compound; symmetry; system; expt.; theory; remark; result
gamma-WO3; -; Sn_W defect (site 1 of 2), 1 out of 8; WO3 (P21/c): band gap 2.7 eV (n-type); PBEsol; doubtful: the cell isn't fully relaxed; "theoretical largest spacing between adjacent energy levels near the Fermi level 1.218 eV; theoretical HOMO-LUMO gap 0.000 eV"
AuLaS2; Pc; V_S[0] defect (next to 2 Au), 32 atoms/cell; -; HSE06; -; "theoretical largest spacing between adjacent energy levels near the Fermi level 2.508 eV; theoretical HOMO-LUMO gap 2.508 eV"
PbCaLi2Cl6; R3; Mg_Li defect (site 2 of 2), 1 out of 8; -; CAM-B3LYP; -; "theoretical largest spacing between adjacent energy levels near the Fermi level 4.020 eV; theoretical HOMO-LUMO gap 4.004 eV; total magnetic moment per cell 1 μB; maximum local spin moment 0.382 μB"
chalcopyrite AlCuSe2; -; Te_Al defect, x_Te = 10%; undoped AlCuSe2 (chalcopyrite, I-42d): band gap 2.67 eV (298 K); HSE06; doubtful; theoretical largest spacing between adjacent energy levels near the Fermi level 0.909 eV
BiSb2GaTe6; P1; neutral Te vacancy (next to 2 Ga), 30-atom cell; -; r2SCAN0; -; "theoretical largest spacing between adjacent energy levels near the Fermi level 1.128 eV; theoretical HOMO-LUMO gap 1.128 eV"
RhK2CsO2; I4/mmm; -; -; HISS; -; "theoretical largest spacing between adjacent energy levels near the Fermi level 2.942 eV; theoretical HOMO-LUMO gap 2.942 eV; maximum local spin moment 1.311 μB"
AlGaBAs3; Cm; V_As[0] defect (site 2 of 3), 36 atoms/cell; -; DD-r2SCANH; -; "theoretical largest spacing between adjacent energy levels near the Fermi level 0.574 eV; theoretical HOMO-LUMO gap 0.000 eV"
SnZnCu2S4; I-42m; Lu_Sn defect, 1 out of 4; -; PBEsol; -; "theoretical largest spacing between adjacent energy levels near the Fermi level 0.213 eV; theoretical HOMO-LUMO gap 0.000 eV"